Simulation summary

a search for surface states (r2SCAN+rVV10) gives HgInPSe (R3m) a calculated in-gap extent of unoccupied surface states below the bulk CBM of 0.00 eV, a calculated band gap narrowing due to occupied surface states of 0.00 eV and a calculated combined extension of occupied and unoccupied surface states into the gap of 0.00 eV. r2SCAN gives TiIrZn2 (Pmmn) a ρ_calc of 10.81 g/cm3, an energy relative to competing phases of 5 meV per atom, an E_coh of 4.22 eV atom⁻¹ and a total density of states (TDOS) at E_F of 0.40 per eV per atom. r2SCAN gives AgBi8Ga16S31 (P1) (remark: the magnetic order is undecided) a largest local moment of 0.20 μ_B and a magnetisation μ_0M of 0.01 T. HSE06, as a correction to r2SCAN+rVV10 gives the (100) surface of Li2SnTeO6 (Pnn2) an ionization energy (HSE06) of 9.17 eV and an electron affinity χ of the lowest-energy surface calculated with HSE06 of 4.62 eV. r2SCAN predicts that Ba3Ta4O12F2 (R-3m) has a ρ_calc of 7.36 g/cm3, an energy relative to competing phases of 68 meV per atom and an E_coh of 6.86 eV atom⁻¹. r2SCAN gives the (331) surface of Ca2Ga3 (Fdd2) (remark: on the second side of (331), next to Ca and Ga) a r2SCAN final-state (FS) energy of H2 split into neighbouring adsorbates of -1.21 eV. PBEsol gives Zr15VSi16 (Cm) a net magnetization of 0.0 μ_B/atom. HSE06 predicts that Hg2Cd3SeS4 (I-4m2) has a calculated band-gap energy of 1.0 eV. HSE06 gives InSn2I5 (I4/mcm) a calculated minimum direct band gap of 1.99 eV. r2SCAN gives VSiO3 (C2/c) an E_form of -2.7 eV atom⁻¹. the study of adsorption in BEEF-vdW (on RPBE's structures) gives the (301) surface of Pt8Al (I4/mmm) a standard deviation of the hydrogen adsorption energy over the BEEF-vdW ensemble of 0.08 eV, a standard deviation of the sulfur adsorption energy over the BEEF-vdW ensemble of 0.24 eV and a BEEF-vdW ensemble uncertainty in the adsorption energy difference between H and S of 0.25 eV. r2SCAN gives ScMg2In3 (Cmmm) a ρ_calc of 5.49 g/cm3, an energy relative to competing phases of 13 meV per atom, an E_coh of 2.77 eV atom⁻¹ and a total density of states (TDOS) at E_F of 0.41 per eV per atom.